{"formula": "LiLuTe2", "sg": "P3m1", "xc": "DFT-PBEsol", "softest optical mode frequency at q = 0 (negative if unstable) [cm-1]": 78.66, "orientationally averaged electronic relative permittivity εr,∞": 7.666, "average κL at room temperature [W/m-K]": 3.415, "κL perpendicular to c at room temperature [W/m-K]": 4.365, "c-axis phonon thermal conductivity κph at room temperature [W/m-K]": 1.514, "direction-averaged lattice contribution to the thermal conductivity at room temperature with every element isotopically pure [W/m-K]": 3.444}
{"formula": "Sr2PdAgN", "sg": "P4/mmm", "xc": "DFT-r2SCAN", "remark": "doubtful", "Drude ħω_p (rms average over x, y and z) [eV]": 3.256}
{"formula": "TaAg2Cu3", "sg": "P4mm", "case": "at 4 GPa", "xc": "DFT (LDA)", "mean density of states in a window of roughly ±0.2 eV centred on EF [states/eV per atom]": 0.502}
{"formula": "Mg3BeS4", "sg": "R-3m", "xc": "WC", "remark": "doubtful", "harmonic mean of the directional hole effective masses [m_e]": 0.550}
{"formula": "TiMo3S6Te2", "sg": "P3m1", "xc": "DFT-PBEsol", "mean density of states in a window of roughly ±0.4 eV centred on EF [states/eV per atom]": 0.188}
{"formula": "MgBeZn4S6", "sg": "P3m1", "xc": "PET-OMat-S (machine-learned potential)", "incompressibility [GPa]": 68}
{"formula": "PdCd", "sg": "Pm-3m", "case": "on the lattice of PdIn", "xc": "TM", "calculated bandgap energy [eV]": 0.00}
{"formula": "LaCo2Ge2", "sg": "I4/mmm", "xc": "HSEsol", "mean density of states in a window of roughly ±0.4 eV centred on EF [states/eV per atom]": 0.293}